## Mo monomer on monolayer MoSe$_{2}$
DFT (PBEsol) results
remark: the same calculation in r2SCAN+rVV10 missed its lab check on barriers; assumes that the spin changes freely along the path; functionals disagree on its spin
hopping diffusion barrier E$_{hop}$ along the lowest-barrier direction: 0.489 eV

## amorphous Hf$_{2}$Si (a-Hf$_{2}$Si), melt-quenched, static structure
LDA + Kubo-Greenwood on PBEsol geometries results
remark: the same calculation in r2SCAN missed its lab check on glasses; not fully relaxed; a learned potential made the glass
zero-temperature resistivity: 188 uOhm cm

## thermal ALD of rhodium on Rh(211) with Rh(CH$_{2}$CHCH$_{2}$)(CO)$_{2}$ as the precursor, followed by O$_{3}$ and then H$_{2}$, doses: 10 Pa for 2 s then 100 Pa for 10 s then 100 Pa for 10 s, with 5 s purges
a mean-field microkinetic model on RPBE//rev-vdW-DF2 (worse than guessing on published processes) results
remark: this model missed its lab check; every site acts as a step edge in the model; the precursor already loosens a ligand as it lands; the model has no sink for the precursor's carbon, so any that stays limits growth
T$_{low}$ of the atomic layer deposition window, scanned from 50 to 400 °C: 50 °C

## zinc-blende gallium phosphide, Cl$_{P}$ center, defects of charge +2 at 1 × 10²⁰ cm⁻³, no scattering by free electrons or holes
PBEsol (partly with r2SCAN force constants) + T-matrix and Boltzmann transport results
remark: the same calculation in r2SCAN missed its lab check on dopants that give free carriers; the defect's scattering is probably a little low
lattice thermal conductivity at 300 K with defect scattering from force-constant changes only: 35.6 W/mK